Simulation summary

compound & case & method & result \\
\hline
transition state of the gas-phase protolysis MoCp(CO)2(NO) + HI → MoI(CO)2(NO) + CpH & singlet path & ωB97X-D3(BJ) & Mo-C distance (breaking bond) 2.38 Å; breaking-bond Mo-C MBO 1.63; H-I distance (breaking bond) 2.03 Å; breaking-bond H-I MBO 0.49; forming Mo–I bond length 3.70 Å; Mayer bond order (MBO) of the Mo–I bond being formed 0.17 \\
intermediate of the gas-phase ligand exchange MoCp(CO)2(NO) + AlH3 → MoH(CO)2(NO) + AlH2Cp & singlet, with both the old and the new bonds & ωB97X-D3(BJ) & molybdenum–carbon distance for the bond that the reaction cleaves 2.59 Å; Mayer bond order of the reaction's scissile Mo–C bond 0.58; aluminum–hydrogen distance for the bond that the reaction cleaves 1.72 Å; Mayer bond order of the reaction's scissile Al–H bond 0.55; Mo-H internuclear distance for the bond formed in going from reactants to products 1.90 Å; Mo–H Mayer BO (bond made in the reaction) 0.38 \\
gas-phase MoOF4···Al(CH3)2Cl adduct formed prior to ligand exchange to MoOClF3 and Al(CH3)2F & singlet & ωB97X-V & Mo–C distance for the extra bond between the two reactants 2.59 Å; MBO(Mo–C) for the additional bond between reactants 1 and 2 0.45; overall charge on the first reactant's atoms by Hirshfeld (stockholder) partitioning 0.13 e \\
gaseous MoMeCl & name: chloro(methyl)molybdenum & ωB97X-D3(BJ) & d(Mo–C) 2.091 Å; d(Mo–Cl) 2.278 Å; C-Mo-Cl bond angle 121 degrees \\